HSE06 run on AuCd-type IrMo, uniaxial [001] strain of -3%, laterally clamped (remark: without LO-TO splitting) finished: top optical phonon = 255 cm-1